Compound, Symmetry, System, Functional, Remark, Result
ordered K0.5Na0.5SrCl3, R3, -2.4% biaxial strain in the (10-10) plane, PET-OMAD-S (machine-learned potential), -, strain-induced change in total energy 2.777 meV/atom; average in-plane stress (σ_xx + σ_yy)/2 (tensile > 0) -0.611 GPa
Cs2SrSe2O8, R-3m, -, DFT-LDA, doubtful: it includes the strain energy of another functional's geometry, enthalpy of formation -1.79 eV atom⁻¹
Sr2Ga2Bi, Cmmm, +1% biaxial strain in the (001) plane, HSEsol+SOC, -, computed band-gap energy 0.00 eV
ZnTe (zinc telluride), P6_3/mmc, started as NiAs type, r2SCAN meta-GGA, -, mean density of states in a window of roughly ±0.2 eV centred on E_F 0.274 states/eV per atom; Fermi-surface average of v_F 4.876 10⁵ m/s; energy difference ΔE with respect to the P63/mmc phase 133.8 meV/atom
BrCrI2, Cmcm, -, PBEsol+SOC, not the ground state, largest single-site spin moment (m_max) 2.984 Bohr magnetons; maximum on-site orbital magnetic moment (absolute value) 0.060 Bohr magnetons
AlIn2N4P, Pm, -, DFT (PBEsol), -, cell volume per atom 13.9 A^3/atom
Sr2RuCuZn6, C2/m, -, DFT (PBEsol), without LO-TO splitting, highest-frequency Γ mode without LO–TO splitting 298 cm^-1
BaSrZrTaO6, P4/nmm, -, HSE06 hybrid DFT, -, computed band-gap energy 0.00 eV
ThNI (thorium nitride iodide), P4/nmm, -, rev-vdW-DF2, -, enthalpy of formation -2.05 eV atom⁻¹
tetragonal lead(II) titanate, -, +2.25% shear strain between [110] and [001], HSE06 hybrid DFT, -, computed band-gap energy 3.21 eV
BiNd2O2, I4/mmm, -, r2SCAN meta-GGA, doubtful: the cell isn't fully relaxed, net magnetic moment μ 1.24 μB/atom
Al2Mg3Se6, R3, -, r2SCAN meta-GGA, -, cell volume per atom 26.4 A^3/atom